Simulation summary

## silicon (100) surface in the 2×1 reconstruction with one chlorine atom at each end of every dimer, etch step (*O)(*Si)(*SiCl)SiCl + Cl2(g) → (*O)(*Si)SiCl2 + *SiCl2 (Cl2 breaking the Si-Si dimer bond; O inserted in one of its back bonds), supercell cross-section 1.18 nm²
r2SCAN+rVV10 results
remark: this method missed its lab check on barriers; a lower path may exist
activation barrier relative to the adsorbed reactants: 0.58 eV
ETS (relative to separated reactants): 0.37 eV
overall activation barrier ΔE‡ (largest uphill difference between any state and a subsequent one): 0.58 eV

## a-SiO2 with a surface OH coverage of 4.1 per nm², reaction C2H5O* + H2O → EtOH + OH* at a full inhibitor layer of ethanol (bound by EtOH + OH* → C2H5O* + H2O; 3.4 per nm²), simulation cell cross-section 1.45 nm²
r2SCAN+rVV10 results
remark: this method missed its lab check on layers' densities and losses; a lower path may exist; one patch of a glass that a learned potential made; the slab has a lower form
activation energy from the adsorbed state: 1.57 eV
apparent activation energy relative to the separated reactants: 0.95 eV